When Hg2AsI2 (P-1, #2) (at 2 GPa) is calculated with r²SCAN+D3(BJ), the lowest zone-center optical phonon frequency (negative if imaginary) is 29.11 cm^-1.

We ran r²SCAN+D3(BJ) on SnS2 (R-3m) (+1.6% biaxial strain in the (0001) plane, other dimensions held) and found that its lowest zone-center optical phonon frequency (negative if imaginary) is 21.85 cm^-1.

We ran rVV10 on MgPb2I6 (C2/m, #12) (+3% uniaxial strain along [010], other dimensions held) and found that its lowest zone-center optical phonon frequency (negative if imaginary) is 13.71 cm^-1.

We ran r2SCAN on Zr3MoRu2 (P4/mmm, #123) and found that its lowest zone-center optical phonon frequency (negative if imaginary) is 84.69 cm^-1.

We ran LDA on ordered Cd0.25Hg0.25Zn0.5S (R3m, #160) and found that its lowest zone-center optical phonon frequency (negative if imaginary) is 28.10 cm^-1.

When ordered NaCd0.5Zn1.5Al0.5Ga0.5S4 (P1, #1) (on the lattice of Ag2CdZn3AlGaS8) is calculated with r2SCAN, the lowest zone-center optical phonon frequency (negative if imaginary) is 51.13 cm^-1, the average electronic part of the relative permittivity is 4.677 and the mean long-wavelength refractive index is 2.163.

When Al2BPAs2 (P3m1, #156) (at 6 GPa) is calculated with r2SCAN, the lowest zone-center optical phonon frequency (negative if imaginary) is 63.22 cm^-1, the direction-averaged lattice contribution to the thermal conductivity at 300 K is 22.70 W m-1 K-1, the lattice thermal conductivity perpendicular to the c axis at 300 K is 23.10 W m-1 K-1, the κL along the c axis at 300 K is 21.90 W m-1 K-1 and the orientation-averaged phonon thermal conductivity at 300 K for isotopically pure material is 22.73 W m-1 K-1.

When Ta2W2Ag (I4/mmm, #139) is calculated with PBEsol, the lowest zone-center optical phonon frequency (negative if imaginary) is 97.22 cm^-1.